DFT results

single titanium adatom at the B-type step edge, with its triangular microfacet, on aluminum (111)
functional: RPBE
remark: the same calculation in r2SCAN+rVV10 missed its lab check on barriers; the adatom is metastable, as it's lower once it enters or rearranges the surface; functionals disagree on its spin
edge-diffusion activation barrier at the lower step edge (hop mechanism): 0.194 eV
E_hop for descent over the step (from the upper edge): 0.593 eV
activation energy for step descent via the exchange mechanism, starting at the upper edge: 0.065 eV